Simulation summary

wurtzite AlN with Ge on 6.25% of the cation sites and compensating vacancies on 2.08% of the cation sites, stress-free, one quasi-random Al44Ge3N48 cell, single domain | LDA (remark: not checked against measurements) | elastic constant C11: 376 GPa | elastic constant C12: 136 GPa | elastic constant C13: 108 GPa | elastic constant C33: 352 GPa | elastic constant C44: 110 GPa
w-GaN:Er with Er at 8.33% of cation sites, stress-free, one quasi-random Ga44Er4N48 cell, single domain | r²SCAN (remark: not checked against measurements) | elastic constant C11: 322 GPa | elastic constant C12: 132 GPa | elastic constant C13: 106 GPa | elastic constant C33: 333 GPa | elastic constant C44: 88 GPa
w-Al₀.₈₃Sc₀.₁₇N:La with La at 2.08% of cation sites, stress-free, one quasi-random Al39Sc8LaN48 cell, single domain | HSE06 (remark: not checked against measurements) | elastic constant C11: 337 GPa | elastic constant C12: 142 GPa | elastic constant C13: 124 GPa | elastic constant C33: 278 GPa | elastic constant C44: 102 GPa
wurtzite AlN with Zn on 16.7% of the cation sites and Zr on 16.7% of the cation sites, (0001) film at -3% biaxial strain, one quasi-random Al32Zn8Zr8N48 cell, single domain | r²SCAN (remark: not checked against measurements) | elastic constant C11: 340 GPa | elastic constant C12: 165 GPa | elastic constant C13: 126 GPa | elastic constant C33: 336 GPa | elastic constant C44: 75 GPa
w-GaN:In with In at 4.17% of cation sites, stress-free, one quasi-random Ga46In2N48 cell, single domain | LDA (remark: not checked against measurements) | elastic constant C11: 358 GPa | elastic constant C12: 137 GPa | elastic constant C13: 101 GPa | elastic constant C33: 399 GPa | elastic constant C44: 93 GPa
Ge-doped polar orthorhombic Hf₀.₅Zr₀.₅O₂ (Pca2₁) with Ge on 6.25% of cation sites, (001) film at -1% biaxial strain, one quasi-random Hf15Zr15Ge2O64 cell, single domain, axis 1 the long one and 3 along the polarization as counted from fluorite | LDA (remark: not checked against measurements) | elastic constant C11: 403 GPa | elastic constant C22: 401 GPa | elastic constant C33: 408 GPa | elastic constant C23: 146 GPa | elastic constant C13: 130 GPa | elastic constant C12: 172 GPa
Pca2₁ HfO₂ with La on 3.12% and Ta on 3.12% of the cation sites, stress-free, one quasi-random Hf30LaTaO64 cell, single domain, axis 1 the long one and 3 along the polarization as counted from fluorite | r²SCAN (remark: not checked against measurements) | elastic constant C11: 359 GPa | elastic constant C22: 406 GPa | elastic constant C33: 394 GPa | elastic constant C23: 133 GPa | elastic constant C13: 104 GPa | elastic constant C12: 140 GPa
wurtzite-type GaN containing Ge at 6.25% of cation sites and charge-balancing cation vacancies at 2.08% of cation sites, stress-free, one quasi-random Ga44Ge3N48 cell, single domain | r²SCAN (remark: not checked against measurements) | elastic constant C11: 347 GPa | elastic constant C12: 126 GPa | elastic constant C13: 90 GPa | elastic constant C33: 382 GPa | elastic constant C44: 94 GPa